Simulation summary

Zr (P63/mmc), dissolved Be; DFT (r2SCAN) (remark: this method missed its lab check on differences between solutes); activation energy for vacancy-mediated diffusion at equilibrium, referenced to the most stable site 3.28 eV